DFT results

(100) InPd₂Y₂ surface (P4/mbm, No. 127), t_film = 11.5 Å by r2SCAN -> workfunction 3.2 eV
La3Sb (Pm-3m), (311) surface, 8.9 Å film by r2SCAN -> workfunction 2.8 eV